[revPBE] Mo6AlPt [Pm-3]: volume = 15.7 Å³/atom
[PET-OMat-S (machine-learned potential)] Pt2Mo-type MoNi2 [Immm]: volume = 12.3 Å³/atom